DFT results

Ce2ThS5 (Pnma) by r2SCAN => crystallographic density Dx 5.83 g/cm^3
CoSbF5 (C2/c) by r²SCAN+U => crystallographic density Dx 4.89 g/cm^3
Ca3Mg3InGa2 (P-62m) by r2SCAN => crystallographic density Dx 3.27 g/cm^3
Ca2NiPd4Ge3 (P-4m2) by r2SCAN => crystallographic density Dx 7.19 g/cm^3
CsV5Se8 (C2/m) by r2SCAN => crystallographic density Dx 5.45 g/cm^3
CrMn2B4 (Immm) by r2SCAN => crystallographic density Dx 6.01 g/cm^3
Sr28In11 (Imm2) by r2SCAN => crystallographic density Dx 3.83 g/cm^3
Sr2FeIrO6 (P21/c) by r²SCAN+U => crystallographic density Dx 7.08 g/cm^3
Sn2SiSe4 (P21/m) by r²SCAN+rVV10 => crystallographic density Dx 5.09 g/cm^3
LaAgZnGe2 (I-4m2) by r2SCAN => crystallographic density Dx 7.44 g/cm^3
BaAuGa2Sn (Imm2) by r2SCAN => crystallographic density Dx 8.03 g/cm^3
BaAuScSe2S (Cmcm) by r2SCAN => crystallographic density Dx 6.48 g/cm^3
Nd3S4 (I-43d) by r2SCAN => crystallographic density Dx 5.88 g/cm^3; vs experiment: density 6.02 g/cm³ (x-ray)
AsS2 (C2/m) by r²SCAN+rVV10 => crystallographic density Dx 3.58 g/cm^3
YPd2Ga2 (P4/nmm) by r2SCAN => crystallographic density Dx 7.99 g/cm^3
Sr2NiPt3Sn4 (P-4m2) by r2SCAN => crystallographic density Dx 9.47 g/cm^3
SrPtGa2Si (Imm2) by r2SCAN => crystallographic density Dx 7.75 g/cm^3
Na4Sn3F10 (C2/c) by r2SCAN => crystallographic density Dx 3.62 g/cm^3; vs experiment: density 3.42 g/cm³ (single crystal, X-ray diffraction)
Ba2Pt4ZnSb3 (P-4m2) by r2SCAN => crystallographic density Dx 10.5 g/cm^3
ScV6Sn4 (R-3m) by r2SCAN => crystallographic density Dx 7.13 g/cm^3
Sr8Ca (I4/mmm) by r2SCAN => crystallographic density Dx 2.47 g/cm^3
BaMnS3 (P63/mmc) by r2SCAN (remark: elastically unstable) => crystallographic density Dx 4.29 g/cm^3
La2Ir3AgSn4 (P-4m2) by r2SCAN => crystallographic density Dx 10.6 g/cm^3
Sr5Ca4 (I4/mmm) by r2SCAN => crystallographic density Dx 2.19 g/cm^3